[r2SCAN] GeBrI (#156), neutral bromine monovacancy, relative to the pure elements, supercell of 27 atoms (remark: doubtful: it includes the strain energy of another functional's geometry): ΔE_f = 2.66 eV
[PBE] TiReSi (P-62m), neutral Re-on-Si antisite (6-fold site), 27-atom cell, from the pure elements: ΔE_f = 3.66 eV
[MACE-MPA-0 (machine-learned potential)] K2SbNbO6 (#25), neutral potassium monovacancy, relative to the pure elements, supercell of 40 atoms: ΔE_f = 3.98 eV
[PET-OMat-S (machine-learned potential)] InGaPAs (#156), neutral gallium on the arsenic site (next to 3 Ga and 1 In), relative to the pure elements, supercell of 32 atoms: ΔE_f = 1.76 eV
[LAK] Ge3Si2C (P3m1), neutral Si-on-C antisite, 24-atom cell, from the pure elements (remark: doubtful: it includes the strain energy of another functional's geometry): ΔE_f = -2.12 eV
[PET-MAD-S 1.6 (machine-learned potential)] RbW2O6 (Fm-3m), neutral Rb vacancy, 36-atom cell, from the pure elements: ΔE_f = 2.01 eV
[PBE] rock-salt TiN (Fm-3m), neutral N vacancy, 32-atom cell, N-rich: ΔE_f = 2.56 eV
[PBEsol] TiNbRu4Al2 (#166), neutral aluminum monovacancy, relative to the pure elements, supercell of 32 atoms: ΔE_f = 5.28 eV